Calculated properties

crystal & symmetry & case & functional & remark & result \\
\hline
Ti3Ga & Pmmn & (100) surface, 4.6 Å film & HISS & doubtful: it includes the strain energy of another functional's geometry & surface energy γ 2.26 J/m^2 \\
YNbN2 & Pnma, no. 62 & - & OFR2 & - & electronic DOS in a window of about ±0.4 eV centered on the Fermi energy 0.273 states/eV per atom \\
SrBe2P2 & I4/mmm, no. 139 & - & HSE06 hybrid DFT & - & calculated band gap 1.31 eV \\
WPt8 & I4/mmm, no. 139 & - & PET-OMAD-S (machine-learned potential) & - & elastic stiffness c44 111.8 GPa; Poisson's ratio (Voigt–Reuss–Hill average) 0.354; polycrystalline longitudinal elastic wave velocity v_l 4.248 km/s; polycrystalline transverse sound velocity 2.020 km/s; Debye temperature (elastic) 274.4 K \\
BaSrCa2Cu2N2 & Amm2, no. 38 & - & PET-OMat-S (machine-learned potential) & - & ΔH_f -0.43 eV atom⁻¹ \\
MgCdZnSe3 & P3m1 & (11-20) surface, 10.4 Å film & GGA-PBEsol & - & CBM depth below vacuum 4.03 eV \\
TbSeO3Cl (010) surface & Pnma, no. 62 & 3.5 Å film & HSE06 hybrid DFT & - & ionization energy 7.97 eV \\
Ta5Mo2 (0001) surface & R-3m, no. 166 & 13.0 Å film & DFT-LDA & doubtful: it includes the strain energy of another functional's geometry & surface energy γ 3.54 J/m^2 \\